Computed values

La2ThS5 (Pnma, orthorhombic) / r²SCAN / principal EFG component V_zz at the La site: 7.43 ×10²¹ V/m² / (V_xx − V_yy)/V_zz at the La site: 0.57 / magnitude of the La quadrupole coupling constant: 37.0 MHz / frequency of the uppermost La NQR line: 7.66 MHz / principal EFG component V_zz at the Th site: 13.7 ×10²¹ V/m² / (V_xx − V_yy)/V_zz at the Th site: 0.61
Cs3CeTh2Se6 (C2/m, monoclinic) / r2SCAN+rVV10 / saturation magnetisation μ_0M_s: 0.049 T / Fermi-level spin polarization: 36 %
AuSbSe (Pm) / r²SCAN / average atomic basin volume of gold from Bader analysis: 23.8 Å^3 / average atomic basin volume of antimony from Bader analysis: 23.5 Å^3 / average atomic basin volume of selenium from Bader analysis: 24.6 Å^3
Tl3ErBr6 (C2, monoclinic) / r2SCAN+rVV10 / ΔE_f: -1.39 eV/atom
lead monoxide (Pmn21, orthorhombic) / r2SCAN+rVV10 / b-axis hole mass m_h,b: 1.3 m_e / hole effective mass along the c axis: 2.0 m_e / effective mass of holes in the a direction: 2.6 m_e
Nb2Pt9Ga (P4/mmm, tetragonal) / r²SCAN / ε_1 at 633 nm: 14 / imaginary permittivity ε″ at 633 nm: 32
Li2HfPd2 (I4/mmm, tetragonal) / r²SCAN / plasma energy ħω_p: 4.79 eV / root-mean-square Fermi velocity: 5.66 ×10⁵ m/s / ρ_0λ product: 13.0 ×10⁻¹⁶ Ω m² / minimum plasma frequency: 4.30 eV / maximum Drude plasma frequency: 5.02 eV / ρ × λ (best axis): 12.7 ×10⁻¹⁶ Ω m²
YRhPtAu (Pmmm, orthorhombic) / r²SCAN / volume per atom: 17.4 Å³/atom
strontium uranate (R-3m, rhombohedral) / r²SCAN / B/G: 2.65 / longitudinal acoustic velocity: 5.30 km/s / transverse sound velocity: 2.65 km/s / mean sound speed: 2.98 km/s / Debye temperature: 370 K / minimum lattice thermal conductivity κ_min: 1.0 W/mK
BaAgSe2 (P4/mmm, tetragonal) / r2SCAN+rVV10 / intensity reflection coefficient at 450 nm: 11 % / intensity reflection coefficient at 550 nm: 38 % / intensity reflection coefficient at 633 nm: 49 % / intensity reflection coefficient at 650 nm: 47 %
NbV3Mo2 (P4/mmm, tetragonal) / r²SCAN / interband contribution to ε_2 at 0.5 eV: 103 / interband contribution to ε_2 at 0.75 eV: 62 / interband contribution to ε_2 at 1 eV: 33 / interband contribution to ε_2 at 1.25 eV: 28 / interband contribution to ε_2 at 1.5 eV: 29 / interband contribution to ε_2 at 2 eV: 29
Cs3HICl (P21/m, monoclinic) / r2SCAN+rVV10 / average atomic basin volume of cesium from Bader analysis: 39.9 Å^3 / average atomic basin volume of hydrogen from Bader analysis: 17.8 Å^3 / average atomic basin volume of iodine from Bader analysis: 63.5 Å^3 / average atomic basin volume of chlorine from Bader analysis: 38.4 Å^3